According to MACE-MPA-0+D3(BJ) (machine-learned potential), ordered In0.8Al0.2Sb in I-4m2 has a cell volume per atom of 33 Å3/atom. According to vdW-DF3-opt1, stannite-type AZTS ((110) plane strained biaxially by -1%) has a cell volume per atom of 22 Å3/atom. According to HISS, Mg2NbPb in C2/m has a cell volume per atom of 20 Å3/atom. According to DFT-PBEsol, ZnO (zinc monoxide) in P6_3mc has a cell volume per atom of 12 Å3/atom.